First-principles data

## cubic aluminum (#225), Pt randomly substituted for Al, 12.0 per 100 lattice sites
PBEsol results
smallest nearest-neighbour separation between platinum atoms: 2.86 angstrom
d_min(Pt–Al): 2.54 angstrom
smallest nearest-neighbour separation between aluminum atoms: 2.66 angstrom